DFT results

With r2SCAN+rVV10, we obtain for a Hf atom (in C9H23HfN2O; bonded to O and 2 N, and to 2 O of the surface) of the adsorbed product of the step O-Hf(NEtMe)3* + iPrOH → O-Hf(NEtMe)2(OiPr)* + HNEtMe (earlier: Hf(NEtMe)4 binds at O-H and loses NEtMe as HNEtMe) on α-cristobalite SiO<sub>2</sub>(101) surface with 4.9 single silanol groups per nm² (coverage 0.61 per nm²) (remark: the product may have lower forms) an interatomic distance between bonded Hf and O atoms of 1.98 Å, a distance from Hf to its nearest bonded N neighbour of 2.02 Å, a length of the longest hafnium–nitrogen bond of 2.04 Å, a minimum adsorbate–substrate bond length d(Hf–O) of 1.98 Å, a max. Hf-O bond length (adsorbate-substrate) of 2.54 Å and a Δz above the uppermost heavy atom of the adsorbate-free surface of 1.4 Å.